Computed values

- Si(100)-(2×1), with one H on each dimer atom, surface Si atom (bonded to 3 Si, and to Si of the adsorbate; level with the adsorbate-free surface's top heavy atom) beside the adsorbed product of the step Si-H* + Si2Cl6 → Si-Si(SiCl3)Cl2* + HCl (SiCl3 = trichlorosilyl), coverage 0.85 per nm²: HSE06 ΔSCF on r²SCAN+rVV10 geometries (remark: its lab check passed, but had no case like this; the product may have lower forms) core-level Si 2p3/2 binding energy (from the vacuum level of the adsorbate-free surface, calibrated to one measured line) 104.16 eV, core-level Si 2p3/2 binding-energy shift (relative to the substrate's own line) 0.25 eV